First-principles data

Calculations on detachment of the CH2CH2CHCHCH2CHCHCH ring from Rh(cyclo[CH2CH2CHCHCH2CHCHCH])* on Rh(111), with both the ring and Rh remaining adsorbed with RPBE//rev-vdW-DF2 (remark: this method puts whole depositions too far uphill) yield a reaction energy at infinite separation of the adsorbed species of 1.02 eV.
With r2SCAN+rVV10//rev-vdW-DF2, we obtain for dissociation of adsorbed HCl into Cl* and H* on Mo(321) at a Cl precoverage of 9.0 nm⁻² (slab cell with a surface area of 1.11 nm²) (remark: not checked against measurements; the layer rearranges into a higher form than its reference, and a lower one may exist) a reaction energy at infinite separation of the adsorbed species of -1.44 eV.
With r2SCAN+rVV10, we obtain for the reaction Hf(NMe2)4 → Hf(NMe2)4* (between the inhibitors; Hf(NMe2)4 = tetrakis(dimethylamido)hafnium) at a full inhibitor layer of 1,2,4-triazole (bound by triazole → C2H3N3*; 3.8 per nm²), less one molecule per cell, on pristine Ru(0001) (in-plane cell area 1.57 nm²) (remark: not checked against measurements; the inhibitors move aside, over an unknown barrier) an E(adsorbed products) − E(separated reactants) of -2.06 eV.
With optB88-vdW//rev-vdW-DF2, we obtain for the reaction cyclo[CH(SiH)CHCHCHCH]* → cyclo[CH(Si)CHCHCHCH]* + H* on Si-terminated tetragonal MoSi2(112) (remark: not checked against measurements; the surface itself rearranges) a reaction energy at infinite separation of the adsorbed species of -0.04 eV.
Calculations on Al–Cl scission (Al(CH3CH(CH3)O)Cl2* → Al(CH3CH(CH3)O)Cl* + Cl*) on the Al termination of γ-TiAl(110) with r2SCAN+rVV10//rev-vdW-DF2 (remark: this method puts whole depositions too far uphill; the slab's lower magnetic state isn't used) yield a reaction energy at infinite separation of the adsorbed species of 0.34 eV.
Calculations on the reaction O-[C4H12NSi]* + HfCp2Me2 → O-Hf(C5H5)2Me* + [C4H12NSi]Me (HfCp2Me2 = bis(cyclopentadienyl)dimethylhafnium) at a full inhibitor layer of bis(dimethylamino)dimethylsilane (bound by SiMe2(NMe2)2 + H* → SiC4H12N* + C2H7N; 1.7 per nm²), less one molecule per cell, on amorphous HfO2 with 6.7 OH per nm² (1.19 nm² cell) with HSE06-D3(BJ)//r2SCAN+rVV10 (remark: not checked against measurements; one patch of a glass that a learned potential made; other bonds change too) yield an E(adsorbed products) − E(separated reactants) of -1.12 eV and a reaction energy including product desorption, relative to the separated reactants of -0.22 eV.
Calculations on the etch step (*Ge)(*GeF)(*Si)SiF → the surface without it + SiF2(g) (SiF2 leaving, with its neighbour's F) on Si0.5Ge0.5(100)-(2×1), with one F on each dimer atom (four-coordinate silicon site, initial bond distances 1.59 Å to fluorine, 2.36 Å to silicon, 2.39 and 2.47 Å to germanium, 1.22 nm² cell) with rev-vdW-DF2//r2SCAN+rVV10 (remark: r2SCAN+rVV10 missed its lab check on desorption; for the first to leave a perfect terrace; one random arrangement of the alloy; other bonds change too) yield an energy of reaction with the products at infinite separation of 2.23 eV.
With RPBE//r2SCAN+rVV10, we obtain for the reaction Cl* + H* → HCl(g) (recombinative desorption) at neighbouring atoms of two dimers in one row (Ge-Cl and Ge-H) on otherwise clean Ge(001)-2×1, strained by −3.0% in its plane (2.41 nm² cell) (remark: not checked against measurements; a state with two lone dangling bonds may have a lower, spin-polarized form) an overall reaction energy, products separated of 1.05 eV, a ΔEr to the adsorbed product state, prior to desorption of 1.07 eV and an energy required to desorb the gaseous product of -0.02 eV.
With RPBE//rev-vdW-DF2, we obtain for splitting of Al(C2H5)F2* into AlF2* + C2H5* on the mixed aluminum/rhodium-terminated RhAl(110) surface (remark: this method puts whole depositions too far uphill) a reaction energy at infinite separation of the adsorbed species of 0.21 eV.
With HSE06-D3(BJ)//r2SCAN+rVV10 with a ωB97M-V cluster correction, we obtain for the reaction O-H* + EtI → O-C2H5* + HI (EtI = iodoethane) on methylated a-SiO2 (SiOCH model) with 2.8 Si-CH3 and 1.4 OH per nm² (in-plane cell area 1.45 nm²) (remark: not checked against measurements; one patch of a glass that a learned potential made; the slab may have a lower form) an E(adsorbed products) − E(separated reactants) of -0.10 eV, a reaction energy including product desorption, relative to the separated reactants of 0.20 eV and an energy of desorption of the volatile product of 0.29 eV.
With RPBE//rev-vdW-DF2, we obtain for CH3C(C)CH2(ads) → CH3C(C)CH(ads) + H(ads) on the Ni(111) surface (remark: not checked against measurements) a reaction energy at infinite separation of the adsorbed species of -0.03 eV.
Calculations on the reaction B-N + HF → B-F + H-N of one molecule with one B-N bond in amorphous SiBCN network in which 8% of the atoms are hydrogen (simulation cell Si28B24N54C8H10) (lowest value found among bonds of this type) with r2SCAN+rVV10 (remark: this method missed its lab check on reaction energies; the glass is a bond-switching model; this glass's gap and easiest reactions may be those of defects; the attacked bond doesn't fully break) yield a reaction energy relative to the gas-phase molecule and the pristine glass (negative = exothermic) of -2.73 eV.
Calculations on the reaction APTES → SiC9H23NO3* (in which the surface's N-Si bond parts; APTES = (3-aminopropyl)triethoxysilane) on a-Si3N4 with an areal density of 4.3 per nm² for NH2 and 4.3 per nm² for NH (in-plane cell area 1.16 nm²) with ωB97M-V//r2SCAN+rVV10 (remark: not checked against measurements; its edge-sharing tetrahedra may be unusually reactive; one patch of a glass that a learned potential made; other bonds change too; the slab has a lower form) yield a reaction energy before product desorption, relative to the separated reactants, with the surface annealed of -1.65 eV.
Calculations on the transfer of one CH3CH(CH2)CH3 ligand from adsorbed Al(CH3CH(CH2)CH3)2Cl to the Al/Ni-terminated NiAl(110) surface to leave adsorbed Al(CH3CH(CH2)CH3)Cl with rev-vdW-DF2 (remark: this method puts whole depositions too far uphill) yield a reaction energy at infinite separation of the adsorbed species of 0.11 eV.
Calculations on cleavage of bromine from surface-bound Al(CH3)BrCl, with Al(CH3)Cl and Br both staying adsorbed, on Al3Ti(110) terminated by aluminum with optB88-vdW//rev-vdW-DF2 (remark: this method puts whole depositions too far uphill) yield a reaction energy at infinite separation of the adsorbed species of 0.15 eV.
Calculations on the reaction MoO2Cl2 → MoO2Cl* + Cl* at a full inhibitor layer of (dimethylamino)trimethylsilane (bound by SiMe3(NMe2) → SiC5H14N* + ½ H2; 2.0 per nm²) on pristine Co(0001) (in-plane cell area 1.47 nm²) with r2SCAN+rVV10 (remark: not checked against measurements) yield an E(adsorbed products) − E(separated reactants) of -3.03 eV.
With optB88-vdW//r2SCAN+rVV10, we obtain for the reaction Mo(PhEt)2 → C16H19Mo* + H* (by C-H scission, on the surface's metal atoms; Mo(PhEt)2 = bis(ethylbenzene)molybdenum) on bare TiN(100) surface (in-plane cell area 1.16 nm²) (remark: not checked against measurements; a structure isn't fully relaxed) an E(adsorbed products) − E(separated reactants) of -0.26 eV.
Calculations on the reaction Ta-O + NH3 → Ta-NH2 + H-O of one molecule with one Ta-O bond in Ta2O5 in non-crystalline form (arithmetic mean across 3 typical bonds) with r2SCAN+rVV10 (remark: this method missed its lab check on reaction energies; a learned potential made the glass; the search is unsure in glasses with a metal; at some sites the attacked bond doesn't fully break) yield a reaction energy relative to the gas-phase molecule and the pristine glass (negative = exothermic) of 1.10 eV.
With optB88-vdW//rev-vdW-DF2, we obtain for the elementary step cyclo[CH(SiCl3)CHCHCHCH]* → C5H5* + SiCl3* on C49-TiSi2(021) (Si termination, cell axes a < c < b) (remark: not checked against measurements) a reaction energy at infinite separation of the adsorbed species of -0.18 eV.
With RPBE//r2SCAN+rVV10, we obtain for the ligand transfer F* + Hhfac → hfac* + HF, which hands hfac to a top In atom (originally bonded to 3 O and 3 F) on fluorinated bixbyite In2O3(111), with 3.4 F per nm² (1.78 nm² cell) (remark: not checked against measurements; the ligand ends on another atom) a reaction energy at infinite separation of both reactants and products of 0.65 eV.
With optB88-vdW//r2SCAN+rVV10, we obtain for the reaction Hacac → C5H7O2* + H* (by C-H scission; Hacac = acetylacetone (enol)) on pristine Cu(111) (in-plane cell area 0.88 nm²) (remark: not checked against measurements) an E(adsorbed products) − E(separated reactants) of -0.24 eV.
Calculations on CH3NHCH2(ads) → CH3NHCH(ads) + H(ads) on the W(110) surface with r2SCAN+rVV10//rev-vdW-DF2 (remark: not checked against measurements) yield a reaction energy at infinite separation of the adsorbed species of -0.56 eV.
With optB88-vdW//rev-vdW-DF2, we obtain for the reaction Mo(CH3NCH2)* → Mo* + CH3NCH2* on Si-terminated Mo3Si(110) (remark: this method puts whole depositions too far uphill) a reaction energy at infinite separation of the adsorbed species of 0.45 eV.
Calculations on the reaction SiCl* → Cl* + Si* on Si-terminated NbSi2(10-12) with rev-vdW-DF2 (remark: not checked against measurements) yield a reaction energy at infinite separation of the adsorbed species of -0.10 eV.
Calculations on the loss of iodine from SiI3N(C(CH3)(NCH3))(CH3)* to form SiI2N(C(CH3)(NCH3))(CH3)* and I* on the Si-terminated (111) facet of NiSi2 with RPBE//rev-vdW-DF2 (remark: not checked against measurements; a lower, chelated state may have been missed) yield a reaction energy at infinite separation of the adsorbed species of -1.24 eV.
With rev-vdW-DF2, we obtain for the surface reaction AlF(ads) → Al(ads) + F(ads) on Al/Co-terminated CoAl(110) (remark: this method puts whole depositions too far uphill) a reaction energy at infinite separation of the adsorbed species of 1.36 eV.
Calculations on the reaction Co(CO)* → Co* + CO* on Si-terminated CoSi2(111) precovered with 2.7 Co per nm² (1.12 nm² cell) with r2SCAN+rVV10//rev-vdW-DF2 (remark: this method puts whole depositions too far uphill; may include the slab's own magnetism; the program warned about an electronic state) yield a reaction energy at infinite separation of the adsorbed species of 0.02 eV.
With r2SCAN on r2SCAN+rVV10 geometries, we obtain for the reaction Si-O + NH3 → Si-NH2 + H-O of one molecule with one Si-O bond in organosilica glass (SiCOH) with Si:CH3 = 3:2 (model composition Si27C18O45H54) (at a typical Si–O–Si linkage of 145°, breaking bond 1.61 Å, target Si bonded to 4 O, leaving O to 2 Si) (remark: the same calculation in r2SCAN+rVV10 missed its lab check on reaction energies; the glass is a bond-switching model) a reaction energy relative to the gas-phase molecule and the pristine glass (negative = exothermic) of 0.85 eV.
With rev-vdW-DF2//r2SCAN+rVV10, we obtain for the reaction O-H* + HfCl4 → O-HfCl3* + HCl at a full inhibitor layer of (dimethylamino)trimethylsilane (bound by SiMe3(NMe2) + H* → SiC3H9* + C2H7N; 2.5 per nm²) on amorphous Si2N2O functionalized with NH2 at 1.7/nm², OH at 3.4/nm² and NH at 3.4/nm² (in-plane cell area 1.18 nm²) (remark: not checked against measurements; its edge-sharing tetrahedra may be unusually reactive; one patch of a glass that a learned potential made; the slab has a lower form) a reaction energy including product desorption, relative to the separated reactants of 1.24 eV.
Calculations on CH2NH2(ads) → CHNH2(ads) + H(ads) on the Ir(111) surface with optB88-vdW//rev-vdW-DF2 (remark: not checked against measurements) yield a reaction energy at infinite separation of the adsorbed species of -0.06 eV.
With optB88-vdW//rev-vdW-DF2, we obtain for the reaction Al(C2H5)3* + RuCl4* → Al(C2H5)3Cl* + RuCl3* on Al-terminated RuAl(100) (remark: this method puts whole depositions too far uphill; a pose with a barely broken bond is lower; a bond is so stretched that an adsorbate may be little more than its pieces) a reaction energy at infinite separation of the adsorbed species of -0.06 eV.
With ωB97M-V//r2SCAN+rVV10, we obtain for the reaction Ga(CH3)3(g) → Ga(CH3)2* + CH3* (dissociative adsorption; Ga(CH3)2 goes to the P atom and CH3 to the Ga atom) at two bonded surface atoms (bare Ga and bare P) on clean In0.5Ga0.5P (110) (in-plane supercell area 1.36 nm²) (remark: not checked against measurements; one random arrangement of the alloy) a reaction energy relative to the separated reactants of -1.46 eV.